crystal  symmetry  case  measured  method  remark  result
CuS  R3m  -  -  DFT-r2SCAN  -  reflectance at 589 nm 85.89 %; n at 589 nm 0.189; k at 589 nm 1.984; n at 193 nm 2.515; k at 193 nm 1.455
Zn₆CTeCl₆  P4/mmm  -  -  DFT-PBEsol  -  reflectance at 589 nm 21.28 %; n at 589 nm 2.547; k at 589 nm 0.602; n at 193 nm 1.796; k at 193 nm 1.581
Rb₃RuH₆  Fm3̄m  3 GPa  -  DFT-r2SCAN  -  reflectance at 589 nm 9.506 %; n at 589 nm 1.889; k at 589 nm 0.055; n at 193 nm 1.706; k at 193 nm 1.316
TaW5Mo4  P4/mmm  +3% biaxial strain in the (001) plane, other dimensions held  -  DFT-r2SCAN  -  reflectance at 589 nm 56.93 %; n at 589 nm 3.725; k at 589 nm 3.503; n at 193 nm 0.997; k at 193 nm 3.098
Cd₅S₄Se  I4/m  +2% axial strain along [001] at fixed cross-section  -  DFT-PBEsol  -  reflectance at 589 nm 32.77 %; n at 589 nm 3.663; k at 589 nm 0.229; n at 193 nm 1.424; k at 193 nm 1.994
Nb₃W₄Mo  P4/mmm  uniaxially strained by -3% along [110]  -  SCAN+rVV10  -  reflectance at 589 nm 58.53 %; k at 589 nm 3.653; n at 193 nm 1.263; k at 193 nm 3.501
Hf₄InC₂Bi  P6̄m2  -  -  DFT-r2SCAN  -  reflectance at 589 nm 48.50 %; n at 589 nm 2.735; k at 589 nm 2.701; n at 193 nm 1.699; k at 193 nm 2.197
Bi5GeS5  C2/m  -  -  DFT-r2SCAN  -  reflectance at 589 nm 58.18 %; n at 589 nm 3.763; k at 589 nm 3.647; n at 193 nm 0.811; k at 193 nm 1.292
ScPtNS  P4/mmm  -  -  mBEEF  doubtful  reflectance at 589 nm 51.09 %; k at 589 nm 2.549
CoNiAl2  I4/mmm  -  -  DFT-r2SCAN  -  reflectance at 589 nm 42.06 %; n at 589 nm 2.212; k at 589 nm 2.226; n at 193 nm 2.296; k at 193 nm 2.307
CaSn₂Zn₃O₆  P4mm  -  -  r²SCAN+D3(BJ)  -  reflectance at 589 nm 18.60 %; n at 589 nm 2.485; k at 589 nm 0.260; n at 193 nm 1.646; k at 193 nm 1.191
bcc Cr  -  ε_biax = +0.5% in the (001) plane  unstrained Cr (Im-3m): refractive index 3.281 (at 668 nm)  DFT-PBEsol  -  reflectance at 589 nm 62.29 %; n at 589 nm 4.420; n at 193 nm 0.996
Cu₂GeAs₂  I4̄2d  -  -  DFT-PBEsol  -  reflectance at 589 nm 54.99 %; n at 589 nm 5.206; k at 589 nm 2.784; n at 193 nm 1.303; k at 193 nm 2.502
W2Pd3Pt3  C222  -  -  MGGAC  -  reflectance at 589 nm 57.50 %; n at 589 nm 4.625; k at 589 nm 3.448; n at 193 nm 0.993; k at 193 nm 2.091
AuSbAs  P2₁3  -  -  SCAN  -  reflectance at 589 nm 60.99 %; n at 589 nm 3.994; k at 589 nm 4.002; n at 193 nm 1.110; k at 193 nm 1.973
purple plague (AuAl₂)  Fm3̄m  -  -  rMS-RPBEl  -  reflectance at 589 nm 21.55 %; n at 589 nm 1.732; k at 589 nm 1.169; n at 193 nm 0.822; k at 193 nm 1.935
SnPTe₃  P2₁/m  with the lattice vectors of SnAsTe₃  -  TPSS  -  reflectance at 589 nm 51.99 %; n at 589 nm 3.313; k at 589 nm 3.000; n at 193 nm 0.961; k at 193 nm 1.887
BiRuO3  Pm-3m  -  -  DFT-r2SCAN  -  reflectance at 589 nm 45.54 %; n at 589 nm 2.392; k at 589 nm 2.462; n at 193 nm 2.392; k at 193 nm 2.228
HfGa₁₂  Fm3̄m  -  -  DFT-PBEsol  -  reflectance at 589 nm 67.38 %; n at 589 nm 3.192; k at 589 nm 4.644; n at 193 nm 0.426; k at 193 nm 2.068
InNbS₃  P2₁/m  -  -  r²SCAN+D3(BJ)  -  reflectance at 589 nm 41.32 %; n at 589 nm 3.697; k at 589 nm 1.771; n at 193 nm 1.474; k at 193 nm 2.317
Ca₃In₂O₆  I4/mmm  3 GPa  -  HSE06+BSE  -  reflectance at 589 nm 12.52 %; n at 589 nm 2.095
KNaLiCu₃P₂  R3m  -  -  DFT-PBEsol  doubtful  reflectance at 589 nm 38.65 %; k at 589 nm 1.704
BaAg₂As₂  I4/mmm  -  -  TPSS  -  reflectance at 589 nm 37.54 %; n at 589 nm 2.740; k at 589 nm 1.887; n at 193 nm 1.382; k at 193 nm 1.797
TaFeGa₅  P4/mmm  ε_biax = -0.75% in the (001) plane  -  optPBE-vdW  -  reflectance at 589 nm 51.83 %; n at 589 nm 3.326; k at 589 nm 2.984; n at 193 nm 1.213; k at 193 nm 3.043